Computed values

| Compound | Symmetry | System | Functional | Remark | Result |
|---|---|---|---|---|---|
| amorphous In-Ga-Zn oxide (In:Ga:Zn = 2:3:1) | - | In atom (bonded to 6 O; 2.76 Å from the defect) at interstitial H (charge +1; as a hydroxyl; nearest metals Ga at 2.4 Å, Ga at 2.5 Å, Ga at 2.6 Å, In at 2.8 Å and Zn at 2.8 Å) | DFT-r2SCAN | not checked against measurements; a learned potential made the glass; without the cell's charged background, about 0.2 eV higher per unit of positive charge; with the core hole its sign may differ | initial-state ΔBE(In 1s) vs. the In mean in the defect-free film 0.06 eV; initial-state chemical shift of the In 1s XPS binding energy from the same atom's defect-free value 0.08 eV |
| amorphous oxide of In and Zn in the atomic ratio 1:2 | - | O atom (bonded to 1 In and 3 Zn; 3.92 Å from the defect) at interstitial H (charge -1; as a hydroxyl; nearest metals Zn at 2.3 Å, In at 2.4 Å, Zn at 2.5 Å, Zn at 2.6 Å and In at 3.1 Å) | HSE06 on r²SCAN geometries | such values missed their lab check; a learned potential made the glass; it may ionize in a larger cell; metals trap two of the electrons, and in HSE06 such forms are almost never as stable as charge +1; includes a lasting rearrangement of the glass; the sign means little, as η is near 1 | ¹⁷O quadrupole coupling constant (C_Q) -3.24 MHz |
| amorphous oxide of Ga and Zn in the atomic ratio 5:1 | - | O atom (bonded to 4 Ga; 3.78 Å from the defect) at an O vacancy holding two H (charge +2; as one H on metal and a hydroxyl; the missing O was bonded to 3 Ga; nearest metals Ga at 1.8 Å, Ga at 2.0 Å, Ga at 2.2 Å, Ga at 3.1 Å and Zn at 3.6 Å) | LAK on r²SCAN geometries | such values missed their lab check; a learned potential made the glass | ¹⁷O quadrupole coupling constant (C_Q) 1.72 MHz |
| pristine (0001) facet of Ru | - | ordered monolayer of the carboxylic acid C8H8O2 (R-COOH → RCOO* + ½ H2, R = benzyl), areal density 4.54 nm⁻², 2-molecule supercell | r²SCAN+rVV10 on rev-vdW-DF2 geometries | not checked against measurements | grafting energy per molecule from the vapour onto the ungrafted surface (favourable when negative) -1.89 eV; substrate work function before coating 5.16 eV |
| low quartz (SiO2) | - | Ir_i, charge 0, spin 1/2, about C1 symmetry, nucleus: Ir with 2 O at 1.97 to 2.11 Å and 1 Si at 2.25 Å, part of the defect and with the most spin | PBEsol on HSE06 geometries | - | integrated spin magnetization in the atom's Voronoi volume 0.830 electrons |
| Rh_Mo in Mo(100) (site depth 1.4 Å) | - | - | BEEF-vdW on rescaled rev-vdW-DF2 geometries | the same calculation in rev-vdW-DF2 missed its lab check on pure metals | E_f(Rh_Mo) with respect to solid Rh and Mo 0.48 eV; segregation energy relative to the equivalent site 4.6 Å below the surface (negative if this site is favored) 0.12 eV |
| (110)-oriented rock-salt MgO/ZnO superlattice | - | 2 and 2 cation planes in turn, stress-free, space group Pmmn, pseudocubic axes a ≤ b | r²SCAN+rVV10 | not checked against measurements | a-axis length 4.226 angstrom; lattice constant b 4.226 angstrom; unit-cell dimension c 4.220 angstrom; cell volume per formula unit 18.84 Å3; largest absolute difference between a cell angle and 90° 0.2 deg |
| cubic ZnCu | Pm-3m | under [111] uniaxial tensile stress | DFT-r2SCAN | past the first instability in r2SCAN | transverse strain along [1-10] at 20% tensile strain -4.2 % |
| layered hexagonal (held flat) GaN with Li on 8.33% of the cation sites and Zr on 16.7% of the cation sites | - | stress-free, one quasi-random Ga36Zr8Li4N48 cell | r²SCAN+rVV10 | not checked against measurements | ΔE vs. wurtzite (B4) 261.3 meV per formula unit |
| perovskite-type BaZrO3 incorporating 1 Ga on the Zr sublattice and 1 H in the interstices per 8 formula units | - | lowest-energy config. found, stress σ = 0, s.g. P1 | DFT-PBEsol | not checked against measurements; its symmetry isn't settled | min. optical phonon freq. at Γ (41 atoms/cell, no NAC) 21 cm-1; frequency of the highest zone-center optical mode (41 atoms per cell, no LO/TO splitting) 2952 cm-1 |
| Ge(OH)2F-GeH3 + HF reaction in water (Ge-Ge cleavage, Ge cluster model) | - | extra explicit waters: 3, etchant: 1 M, mechanism: associative | r²SCAN-D4/SMD//B3LYP-D4 | this method missed its lab check | G(reactant complex) − G(separated reactants) at 25 °C 16.4 kJ mol⁻¹; G(TS1) − ΣG(isolated reactants) at 25 °C (Ge–F bond formation and 2 H transfers) 42.2 kJ mol⁻¹; ΔG of the first intermediate (adduct) vs. separated reactants at 25 °C 14.2 kJ mol⁻¹; free-energy change at 25 °C on going from the separated reactants to the second transition state (in which Ge–Ge breaks and H is transferred) 162.8 kJ mol⁻¹; free energy of intermediate 2, with the bond cleaved and a new group on the centre, relative to the isolated reactants at 25 °C 152.1 kJ mol⁻¹; ΔG of the product complex vs. separated reactants (25 °C) 12.6 kJ mol⁻¹ |
| elementary step Al(CH3)2Cl* → Al(CH3)2* + Cl* on the Al termination of Al3Ti(110) at 15.0 nm⁻² F precoverage | - | cell cross-section 1.4 nm^2 | harmonic transition-state theory on RPBE//rev-vdW-DF2 | the layer has a lower arrangement that the search missed; the surface itself rearranges; the layer rearranges into a higher form than its reference, and a lower one may exist; may include a further rebuilding of the surface; any barrier to entering the layer is left out; only an estimate, as no saddle converged; may be too fast, as any rise to the separated fragments isn't counted | decadic logarithm of the reactive sticking coefficient at 300 °C in the absence of blocking by the layer -4.2 |
| amorphous InGaZnO4 with 6.9 OH per nm² | - | band of the antisymmetric Si-O stretch of O bonded to Ga and Si (one mode per cell) at the reacting site after the step O-H* + O-Si(SiCl3)Cl2* → (O)2Si(SiCl3)Cl* + HCl (earlier: Si2Cl6 binds at O-H and loses Cl as HCl; SiCl3 = trichlorosilyl), 1.2 nm² cell | DFT-PBEsol | such values missed their lab check in r2SCAN+rVV10; one small patch, and a learned potential made the glass; another conformer than in r2SCAN+rVV10; the product may have lower forms | harmonic frequency 996 cm-1 |
| hydroxyl-covered (0001) face of alpha-Al2O3 with 15.3 bridged OH groups/nm² | - | band of the O-H stretch of weakly hydrogen-bonded OH bonded to two Al (the lower in wavenumber of 2 such; one mode per cell) at the reacting site before the step O-SiMe3* + Al2Me6 → O-Al2Me5* + SiMe4 (earlier: SiMe3(NMe2) binds at O-H and loses NMe2 as HNMe2), supercell cross-section 1.4 nm² | DFT-PBEsol | such values missed their lab check in r2SCAN+rVV10 | harmonic frequency 3716 cm-1 |
| substitutional N at the Si dangling-bond site (three C neighbours) near the interface between Al2O3 and 4H-SiC(0001) | - | 0.9 Å inside 4H-SiC from interface 1, Al2O3/4H-SiC on the (0001) Si face | TASK | one site in one model; one charge is only metastable; the same calculation in HSE06 missed its lab check | thermodynamic charge-state transition energy (+2/+1) measured from the valence band top of 4H-SiC -0.44 eV |
| Zn2SnO4 (P4122) with Ge at 3.12% of the Zn positions and a dopant density of 7.7×10^20 cm^-3 | - | uncharged dopants in a regular array, each next to 6 oxygen atoms, r2SCAN lattice as before doping, point symmetry 2 at the dopant, SOC ignored | DFT-r2SCAN | not checked against measurements; another form is close in energy, and other methods may prefer it; the Fermi level is uncertain | EF − EC 1.384 eV |
| amorphous mixed oxide of indium, gallium and zinc in the atomic proportions 5:1:6 | - | O atom (bonded to 2 In and 1 Zn at 1.90 to 2.17 Å), no defects, quench #5 | LAK on r²SCAN geometries | such values missed their lab check; a learned potential made the glass | ¹⁷O quadrupole coupling constant (C_Q) 5.34 MHz |
| (0001)-oriented hexagonal La2O3 with a hydroxylated surface carrying 10.0 OH sites per nm² | - | surface O atom (bonded to 3 La, and to Al of the adsorbate; 0.3 Å below the adsorbate-free surface's top heavy atom) beside the adsorbed product of the step O-AlCl2* + H2O → O-AlCl(OH)* + HCl (earlier: AlCl3 monomer binds at O-H and loses Cl as HCl), adsorbate coverage of 0.83 per nm² | PBEsol ΔSCF on r²SCAN+rVV10 geometries | its lab check passed, but had no case like this; one of several forms of this termination; the surface is metastable, as it has a lower form; the substrate's O line converged slowly; the product may have lower forms; a little less sure, as it converged slowly | EB(O 1s) − EB(substrate O 1s) 0.66 eV |
| WS2 | - | recoiling S atom, 2H polytype, bonded to 3 W, 150-atom cell at 0 K, at r2SCAN+rVV10's lattice, kicked along [-0.18 -0.82 1 0.12], 50° from pointing at a bonded neighbour, on a line that passes 0.8 Å from the W atom 3.9 Å ahead | r²SCAN molecular dynamics | not checked against measurements; from the kinematics of one head-on collision with a free atom | threshold Xe ion energy for any lasting displacement damage 18.1 eV; E_min of electrons to transfer Ed (any surviving defect) 146 keV |
| reaction Si3H8* → SiH3SiH2SiH2* + H* on Si-terminated PtSi(011) (axes b < a < c) precovered with 3.8 CH2CHCH2 per nm² | - | cell cross-section 1.58 nm^2 | harmonic transition-state theory on optB88-vdW//rev-vdW-DF2 | the same calculation in rev-vdW-DF2 missed its lab check on clean surfaces' barriers; the saddle has no imaginary mode on a rigid slab | log10(k1/s⁻¹), forward step, T = 200 °C 2.2; log10(k1/s⁻¹), forward step, T = 300 °C 3.7; log10(k1/s⁻¹), forward step, T = 400 °C 4.7; log₁₀(k_−1/s⁻¹), reverse step, per site with θ = 1 for each reacting adsorbate, T = 300 °C -1.5; decadic logarithm of the reactive sticking coefficient at 300 °C in the absence of blocking by the layer -7.6 |
| the aqueous cleavage of the Si-O bond of SiF3-OZr(OH)3 (a cluster model of a silicate of Zr) by HF with H3O⁺ | - | 3 further explicit waters, etchant at 1 mol/L, its parts already together, associative path | ωB97M-V/C-PCM//B3LYP-D4 | this method missed its lab check; includes the metal's uptake of water; the metal may hold too few waters; forms with a further bridge, which can be much lower, were left out | Gibbs free energy change for forming the third intermediate (adduct) from the isolated reactants at 25 °C -81.2 kJ mol⁻¹; Gibbs free energy of TS4 (Si–O cleavage and H transfer) relative to the separated reactants at 25 °C -57.7 kJ mol⁻¹; ΔG of the product complex vs. separated reactants (25 °C) -76.4 kJ mol⁻¹ |
| amorphous oxide of Ga and Zn in the atomic ratio 2:1 | - | O atom (neighbours Ga at 1.84 Å (which has 4 O), Ga at 1.87 Å (4 O), Ga at 1.95 Å (5 O)), no defects, quench #4 | LAK ΔSCF on r²SCAN geometries | not checked against measurements; a learned potential made the glass | EB(O 1s) − ⟨EB(O 1s, defect-free film)⟩ 0.23 eV |
| diffusion of the pair of substitutional P and a vacancy on Si sites along the (103)[010] symmetric tilt grain boundary in C11b MoSi2 | - | - | DFT-PBEsol | not checked against measurements | defect formation energy at the boundary minus that of the same defect in bulk MoSi2 -1.39 eV |
| Rh(111)/Si-terminated 3C-SiC(111) coincidence interface containing Sn | - | 1 solute per 0.75 nm², 4:3 surface unit cell match, twist angle 30°, SiC strain 0.7% and 0.7% | DFT-r2SCAN | not checked against measurements; an idealized interface, with no sites tried inside the SiC | E_seg,min (from a bulk Rh substitutional site, negative if bound) -0.12 eV |